| crystal | symmetry | system | method | remark | result |
|---|---|---|---|---|---|
| amorphous InGaZnO$_{4}$ with a low mass density of 5.53 g cm⁻³ | - | O atom (bonded to 3 In and 1 Ga at 1.89 to 2.26 Å), non-defective cell, melt-quench realization 3 | r²SCAN with semicore states | such values missed their lab check; a learned potential made the glass | ¹⁷O quadrupole coupling constant (C_Q) 2.14 MHz |
| the gas-phase dissociative electron attachment e⁻ + n-C5H12 → CH3CH2CHCH2CH3 + H⁻ | - | parent molecule: pentane | B2GP-PLYP-D3(BJ)//ωB97X-D3(BJ) | not checked against measurements | 0 K thermochemical limit for the reaction 3.57 eV |
| gas-phase reaction MoF6 + H2O → MoF5(OH) + HF | - | - | ωB97M(2)//PBE0-D3(BJ) | not checked against measurements; the barrier from the reactants' complex may be much higher | ΔH^‡ at 298 K for one step, referenced to isolated reactants 67.7 kJ/mol |
| gaseous BH2Ph⁻ | - | doublet, anion of: phenylborane | ωB97X-D3(BJ) | - | Hirshfeld charge of the boron atom -0.12 e; net Hirshfeld charge on each monatomic H ligand of the central B -0.13 e; Hirshfeld charge on the phenyl ligand -0.62 e; Hirshfeld atomic spin population of boron 0.41; Hirshfeld spin on each terminal H bound directly to the central B 0.03; Hirshfeld spin population on the phenyl ligand 0.53 |
| amorphous Si$_{3}$N$_{4}$, surface groups: 4.3 NH$_{2}$/nm² + 4.3 NH/nm² | - | reaction [C5H7O2]* + Hf(MeCp)2Me2 → Me* + [C5H7O2]Hf(MeCp)2Me (Hf(MeCp)2Me2 = dimethylbis(methylcyclopentadienyl)hafnium) at a full inhibitor layer of acetylacetone (enol) (bound by Hacac + NH2* → C5H7O2* + NH3; 3.4 per nm²), less one molecule per cell,, 1.16 nm² supercell | HSE06-D3(BJ)//r²SCAN+rVV10 | not checked against measurements; from a constrained structure, not a true saddle; its edge-sharing tetrahedra may be unusually reactive; one patch of a glass that a learned potential made; the slab has a lower form | transition-state energy relative to the separated reactants 3.42 eV; reaction barrier from the adsorbed state 4.36 eV |
| aqueous conversion of [Fe(C6H5N3)(H2O)5]²⁺ (octahedral, quintet, ligand bound by 1 ring N, protonated at ring N) to [Fe(C6H5N3)(H2O)4]²⁺ (trigonal bipyramidal, quintet, ligand bound by 1 ring N, protonated at ring N) | - | balanced by liquid water; ligand, in any protonation state: benzotriazole | ωB97M-V/SMD//B3LYP-D4 with no outer waters | not checked against measurements | standard Gibbs energy change at 25 °C 17.4 kJ/mol |
| single Ru adatom on a single pseudomorphic layer of Rh on Cu(111) | - | - | transition-state theory on RPBE | not checked against measurements; functionals disagree on its spin; the added element's arrangement is assumed; the prefactor is assumed, and may be tenfold off | hopping rate per path in the easiest direction at 25 °C 2.9e+09 s⁻¹; hopping rate per path in the easiest direction at 100 °C 1.7e+10 s⁻¹; hopping rate per path in the easiest direction at 250 °C 1.4e+11 s⁻¹; hopping rate per path in the easiest direction at 400 °C 4.7e+11 s⁻¹ |
| a free-standing (001) film of 6 cation layers cut from polar orthorhombic (Pca21) Hf0.5Zr0.5O2 | - | polar axis c, Hf and Zr in alternate planes, with 1 × (O replaced by N on the positive face and H⁺ added on the negative face) per 26 Å² cell | r²SCAN+rVV10 | not checked against measurements | mean nearest-neighbor cation–anion distance in cation layer 1 from the polarization's positive face 2.098 angstrom; mean nearest-neighbor cation–anion distance in cation layer 2 from the polarization's positive face 2.129 angstrom; mean nearest-neighbor cation–anion distance in cation layer 3 from the polarization's positive face 2.141 angstrom; mean nearest-neighbor cation–anion distance in cation layer 4 from the polarization's positive face 2.140 angstrom; mean nearest-neighbor cation–anion distance in cation layer 5 from the polarization's positive face 2.140 angstrom; mean nearest-neighbor cation–anion distance in cation layer 6 from the polarization's positive face 2.100 angstrom |
| zinc-blende SiGe | F$\bar{4}$3m | complex of interstitial hydrogen and a missing silicon atom (H$_{\mathrm{i}}$–v$_{\mathrm{Si}}$), an ordered alloy, charge -2, spin 1/2, about Cs symmetry, nucleus: H with 1 Ge at 1.54 Å, part of the defect, 2.69 Å from the atom with the most spin | PBEsol on HSE06 geometries | - | isotropic hyperfine constant a of the ¹H nucleus -0.78 MHz; ¹H anisotropic hyperfine constant b (A∥ = a + 2b) -1.23 MHz; atomic spin population (Voronoi partitioning) 0.022 electrons |
| H_i defect in amorphous In-Ga-Zn oxide, cation ratio In:Ga:Zn = 1:1:2 | - | total charge -1, r(H–Zn)₁ = 1.76 Å, r(H–Zn)₂ = 1.77 Å, r(H···O) = 2.50 Å to the nearest O | DFT-r2SCAN | a learned potential made the glass; this method's wavenumbers just missed their lab check | highest harmonic vibrational frequency of H 1294 cm^-1; Bader charge of H -0.48 e |
| the gas-phase dissociative electron attachment e⁻ + SeHI → SeI⁻ + H | - | - | PBE0-D3(BJ)//ωB97X-D3(BJ) | not checked against measurements | 0 K thermochemical limit for the reaction 0.47 eV |
| the aqueous cleavage of the Si-O bond of Si(OH)-O at a bridgehead of the cage Si(OSiH2O)3SiH (a cluster model of SiO2) by HF2⁻ | - | 3 further explicit waters, etchant at 1 mol/L, associative path | PBE0-D3(BJ)/SMD//B3LYP-D4 | this method missed its lab check; the change with temperature is unreliable | log10 of the Eyring rate constant per bond (s⁻¹) at 80 °C and 1 M etchant 3.6 |